Ni12GaSi6 in R-3m; DFT (PBE); density: 6.55 g/cm³; energy above competing phases: 191 meV/atom; cohesive energy: 4.92 eV/atom; states at Fermi level: 0.33 per eV per atom
BeSiO3 in R-3c; DFT (r2SCAN); density: 3.88 g/cm³; energy above competing phases: 268 meV/atom; cohesive energy: 6.14 eV/atom
orthorhombic NpSe2 in Cmcm; r2SCAN+rVV10; density: 8.71 g/cm³; cohesive energy: 5.08 eV/atom; states at Fermi level: 0.57 per eV per atom
monoclinic NbSeSCl2 in Cm; r2SCAN+rVV10; density: 4.06 g/cm³; energy above competing phases: 1 meV/atom; cohesive energy: 4.26 eV/atom